DFT results

## monoclinic HfO2 (P21/c), Mg on Hf's site next to S on O's site, in its lowest form at each charge
HSE results
remark: not checked against measurements
lowest principal value of the defect elastic dipole, q = -2, Fermi energy at the valence-band maximum (expansion positive): -0.4 eV
intermediate principal value of the elastic dipole tensor (positive = expansive) for charge state -2, Fermi level at the VBM: 14.7 eV
maximum principal elastic dipole, charge -2, E_F − E_VBM = 0 (positive for expansion): 19.6 eV

## CuAu-type In0.5Ga0.5As, palladium in an interstitial position, chemically ordered alloy, most stable configuration on the diffusion path
GGA-PBEsol results
remark: a rival form or path lies close; not checked against measurements
lowest principal value of the force dipole tensor at defect charge q = 0 (positive when it dilates the crystal): 1.6 eV
intermediate eigenvalue of the elastic dipole tensor in charge state 0 (positive for lattice expansion): 1.9 eV
P_1 in the 0 charge state (elastic dipole principal values ordered P_1 ≥ P_2 ≥ P_3, positive for dilatation of the crystal): 3.8 eV